Computed values

Sr4HfTiO8 (space group Cmmm) by PBEsol, harmonic -> minimum PBEsol ω_opt at Γ (< 0 if imaginary) -76 1/cm, PBEsol wavenumber of the highest mode at q = 0 with no LO-TO correction 840 1/cm, PBEsol-calculated frequency of the lowest-lying cell-doubling phonon (negative for an unstable mode) -77 1/cm, GGA-PBEsol frequency of the leading phonon instability (negative, 0 if absent) -77 1/cm, upper edge of the PBEsol phonon spectrum 840 1/cm
LiCoPd2 (space group P-6m2) by PBEsol, harmonic -> minimum PBEsol ω_opt at Γ (< 0 if imaginary) 70 1/cm, PBEsol wavenumber of the highest mode at q = 0 with no LO-TO correction 409 1/cm, PBEsol-calculated frequency of the lowest-lying cell-doubling phonon (negative for an unstable mode) 29 1/cm, GGA-PBEsol frequency of the leading phonon instability (negative, 0 if absent) 0 1/cm, upper edge of the PBEsol phonon spectrum 461 1/cm, average phonon frequency (PBEsol) 199 1/cm